DFT results

With DFT (r2SCAN), we obtain for Na2SrO2 (P-3m1, No. 164) a lattice thermal conductivity along the a axis at 300 K from the Boltzmann transport equation with r2SCAN of 5.62 W/mK, a κ_lat,b (300 K, BTE, r2SCAN) of 5.62 W/mK, a c-axis lattice thermal conductivity at 300 K from the Boltzmann transport equation with r2SCAN of 3.96 W/mK, a Λ at κ_cum/κL = 0.5 (r2SCAN phonon BTE, 300 K) of 31.8 nm, an isotopically pure average lattice thermal conductivity at 300 K (r2SCAN, BTE) of 5.07 W/mK and a relative weight of four-phonon processes in the scattering of heat-conducting phonons at 300 K (r2SCAN Boltzmann transport) of 7.2 %. With DFT (r2SCAN), we obtain for ordered Mg0.5Cd0.5Se (P-4m2, No. 115) a lattice thermal conductivity along the a axis at 300 K from the Boltzmann transport equation with r2SCAN of 8.04 W/mK, a κ_lat,b (300 K, BTE, r2SCAN) of 8.04 W/mK, a c-axis lattice thermal conductivity at 300 K from the Boltzmann transport equation with r2SCAN of 6.63 W/mK, a Λ at κ_cum/κL = 0.5 (r2SCAN phonon BTE, 300 K) of 85.9 nm, an isotopically pure average lattice thermal conductivity at 300 K (r2SCAN, BTE) of 7.84 W/mK and a relative weight of four-phonon processes in the scattering of heat-conducting phonons at 300 K (r2SCAN Boltzmann transport) of 20.2 %. With r2SCAN+rVV10, we obtain for TaI2Br2 (Immm, No. 71) a lattice thermal conductivity along the a axis at 300 K from the Boltzmann transport equation with r2SCAN of 3.85 W/mK, a κ_lat,b (300 K, BTE, r2SCAN) of 0.75 W/mK, a c-axis lattice thermal conductivity at 300 K from the Boltzmann transport equation with r2SCAN of 0.56 W/mK, a Λ at κ_cum/κL = 0.5 (r2SCAN phonon BTE, 300 K) of 20.6 nm, an isotopically pure average lattice thermal conductivity at 300 K (r2SCAN, BTE) of 1.73 W/mK and a relative weight of four-phonon processes in the scattering of heat-conducting phonons at 300 K (r2SCAN Boltzmann transport) of 18.5 %. With DFT (r2SCAN), we obtain for Sc2WO6 (P42/mnm, No. 136) a lattice thermal conductivity along the a axis at 300 K from the Boltzmann transport equation with r2SCAN of 10.43 W/mK, a κ_lat,b (300 K, BTE, r2SCAN) of 10.43 W/mK, a c-axis lattice thermal conductivity at 300 K from the Boltzmann transport equation with r2SCAN of 9.58 W/mK, a Λ at κ_cum/κL = 0.5 (r2SCAN phonon BTE, 300 K) of 51.5 nm, an isotopically pure average lattice thermal conductivity at 300 K (r2SCAN, BTE) of 10.19 W/mK and a relative weight of four-phonon processes in the scattering of heat-conducting phonons at 300 K (r2SCAN Boltzmann transport) of 7.1 %. Calculations on Mn4H7 (P-43m) with r2SCAN+rVV10 (remark: without scattering by electrons or spins; metallic, and in good metals electrons carry most of the heat; the lattice part leaves out scattering by electrons, so may be too high) yield a lattice thermal conductivity along the a axis at 300 K from the Boltzmann transport equation with r2SCAN of 35.18 W/mK, a κ_lat,b (300 K, BTE, r2SCAN) of 35.18 W/mK, a c-axis lattice thermal conductivity at 300 K from the Boltzmann transport equation with r2SCAN of 35.18 W/mK, an isotopically pure average lattice thermal conductivity at 300 K (r2SCAN, BTE) of 35.18 W/mK and a maximum directional lattice thermal conductivity at 300 K from the Boltzmann transport equation with r2SCAN of 35.18 W/mK. With r2SCAN+rVV10, we obtain for defect chalcopyrite CdAl2Te4 (I-4) a lattice thermal conductivity along the a axis at 300 K from the Boltzmann transport equation with r2SCAN of 3.51 W/mK, a κ_lat,b (300 K, BTE, r2SCAN) of 3.51 W/mK, a c-axis lattice thermal conductivity at 300 K from the Boltzmann transport equation with r2SCAN of 3.79 W/mK, a Λ at κ_cum/κL = 0.5 (r2SCAN phonon BTE, 300 K) of 81.2 nm, an isotopically pure average lattice thermal conductivity at 300 K (r2SCAN, BTE) of 3.66 W/mK and a relative weight of four-phonon processes in the scattering of heat-conducting phonons at 300 K (r2SCAN Boltzmann transport) of 10.0 %. Calculations on MgZnTeSe (R3m, No. 160) with r2SCAN+rVV10 yield a lattice thermal conductivity along the a axis at 300 K from the Boltzmann transport equation with r2SCAN of 14.97 W/mK, a κ_lat,b (300 K, BTE, r2SCAN) of 14.97 W/mK, a c-axis lattice thermal conductivity at 300 K from the Boltzmann transport equation with r2SCAN of 11.02 W/mK, a Λ at κ_cum/κL = 0.5 (r2SCAN phonon BTE, 300 K) of 116.6 nm, an isotopically pure average lattice thermal conductivity at 300 K (r2SCAN, BTE) of 14.30 W/mK and a relative weight of four-phonon processes in the scattering of heat-conducting phonons at 300 K (r2SCAN Boltzmann transport) of 15.6 %. With DFT (r2SCAN), we obtain for barium digermanate (Cmce, No. 64) a lattice thermal conductivity along the a axis at 300 K from the Boltzmann transport equation with r2SCAN of 6.70 W/mK, a κ_lat,b (300 K, BTE, r2SCAN) of 5.21 W/mK, a c-axis lattice thermal conductivity at 300 K from the Boltzmann transport equation with r2SCAN of 2.49 W/mK, a Λ at κ_cum/κL = 0.5 (r2SCAN phonon BTE, 300 K) of 40.1 nm, an isotopically pure average lattice thermal conductivity at 300 K (r2SCAN, BTE) of 4.84 W/mK and a relative weight of four-phonon processes in the scattering of heat-conducting phonons at 300 K (r2SCAN Boltzmann transport) of 4.4 %. With DFT (r2SCAN), we obtain for ZnBe3Se4 (P-43m, No. 215) a lattice thermal conductivity along the a axis at 300 K from the Boltzmann transport equation with r2SCAN of 28.06 W/mK, a κ_lat,b (300 K, BTE, r2SCAN) of 28.06 W/mK, a c-axis lattice thermal conductivity at 300 K from the Boltzmann transport equation with r2SCAN of 28.06 W/mK, a Λ at κ_cum/κL = 0.5 (r2SCAN phonon BTE, 300 K) of 158.0 nm, an isotopically pure average lattice thermal conductivity at 300 K (r2SCAN, BTE) of 32.17 W/mK and a relative weight of four-phonon processes in the scattering of heat-conducting phonons at 300 K (r2SCAN Boltzmann transport) of 6.1 %. With DFT (r2SCAN), we obtain for scheelite-type neodymium arsenate a lattice thermal conductivity along the a axis at 300 K from the Boltzmann transport equation with r2SCAN of 9.42 W/mK, a κ_lat,b (300 K, BTE, r2SCAN) of 9.42 W/mK, a c-axis lattice thermal conductivity at 300 K from the Boltzmann transport equation with r2SCAN of 6.83 W/mK, a Λ at κ_cum/κL = 0.5 (r2SCAN phonon BTE, 300 K) of 41.9 nm, an isotopically pure average lattice thermal conductivity at 300 K (r2SCAN, BTE) of 8.65 W/mK and a relative weight of four-phonon processes in the scattering of heat-conducting phonons at 300 K (r2SCAN Boltzmann transport) of 2.8 %. With DFT (r2SCAN), we obtain for La2ZrS5 (Pnma, No. 62) a lattice thermal conductivity along the a axis at 300 K from the Boltzmann transport equation with r2SCAN of 1.70 W/mK, a κ_lat,b (300 K, BTE, r2SCAN) of 2.68 W/mK, a c-axis lattice thermal conductivity at 300 K from the Boltzmann transport equation with r2SCAN of 2.24 W/mK, a Λ at κ_cum/κL = 0.5 (r2SCAN phonon BTE, 300 K) of 32.7 nm, an isotopically pure average lattice thermal conductivity at 300 K (r2SCAN, BTE) of 2.23 W/mK and a relative weight of four-phonon processes in the scattering of heat-conducting phonons at 300 K (r2SCAN Boltzmann transport) of 8.4 %. With DFT (r2SCAN), we obtain for SrSnTeO6 (P312, No. 149) a lattice thermal conductivity along the a axis at 300 K from the Boltzmann transport equation with r2SCAN of 9.95 W/mK, a κ_lat,b (300 K, BTE, r2SCAN) of 9.95 W/mK, a c-axis lattice thermal conductivity at 300 K from the Boltzmann transport equation with r2SCAN of 4.36 W/mK, a Λ at κ_cum/κL = 0.5 (r2SCAN phonon BTE, 300 K) of 36.5 nm, an isotopically pure average lattice thermal conductivity at 300 K (r2SCAN, BTE) of 8.21 W/mK and a relative weight of four-phonon processes in the scattering of heat-conducting phonons at 300 K (r2SCAN Boltzmann transport) of 5.1 %. Calculations on thorium nitride chloride (P4/nmm, No. 129) with DFT (r2SCAN) yield a lattice thermal conductivity along the a axis at 300 K from the Boltzmann transport equation with r2SCAN of 11.01 W/mK, a κ_lat,b (300 K, BTE, r2SCAN) of 11.01 W/mK, a c-axis lattice thermal conductivity at 300 K from the Boltzmann transport equation with r2SCAN of 1.82 W/mK, a Λ at κ_cum/κL = 0.5 (r2SCAN phonon BTE, 300 K) of 14.7 nm, an isotopically pure average lattice thermal conductivity at 300 K (r2SCAN, BTE) of 8.02 W/mK and a relative weight of four-phonon processes in the scattering of heat-conducting phonons at 300 K (r2SCAN Boltzmann transport) of 10.2 %. Calculations on lithium aluminum selenide (Pna21, No. 33) with DFT (r2SCAN) yield a lattice thermal conductivity along the a axis at 300 K from the Boltzmann transport equation with r2SCAN of 9.05 W/mK, a κ_lat,b (300 K, BTE, r2SCAN) of 8.56 W/mK, a c-axis lattice thermal conductivity at 300 K from the Boltzmann transport equation with r2SCAN of 9.85 W/mK, a Λ at κ_cum/κL = 0.5 (r2SCAN phonon BTE, 300 K) of 163.3 nm, an isotopically pure average lattice thermal conductivity at 300 K (r2SCAN, BTE) of 9.57 W/mK and a relative weight of four-phonon processes in the scattering of heat-conducting phonons at 300 K (r2SCAN Boltzmann transport) of 11.0 %. Calculations on Sc2O2Se (P63/mmc) with DFT (r2SCAN) yield a lattice thermal conductivity along the a axis at 300 K from the Boltzmann transport equation with r2SCAN of 13.48 W/mK, a κ_lat,b (300 K, BTE, r2SCAN) of 13.48 W/mK, a c-axis lattice thermal conductivity at 300 K from the Boltzmann transport equation with r2SCAN of 12.74 W/mK, a Λ at κ_cum/κL = 0.5 (r2SCAN phonon BTE, 300 K) of 26.3 nm, an isotopically pure average lattice thermal conductivity at 300 K (r2SCAN, BTE) of 13.66 W/mK and a relative weight of four-phonon processes in the scattering of heat-conducting phonons at 300 K (r2SCAN Boltzmann transport) of 4.1 %. With DFT (r2SCAN), we obtain for SrAs2O6 (P63/mcm, No. 193) a lattice thermal conductivity along the a axis at 300 K from the Boltzmann transport equation with r2SCAN of 18.81 W/mK, a κ_lat,b (300 K, BTE, r2SCAN) of 18.81 W/mK, a c-axis lattice thermal conductivity at 300 K from the Boltzmann transport equation with r2SCAN of 8.10 W/mK, a Λ at κ_cum/κL = 0.5 (r2SCAN phonon BTE, 300 K) of 40.8 nm, an isotopically pure average lattice thermal conductivity at 300 K (r2SCAN, BTE) of 15.29 W/mK and a relative weight of four-phonon processes in the scattering of heat-conducting phonons at 300 K (r2SCAN Boltzmann transport) of 2.9 %.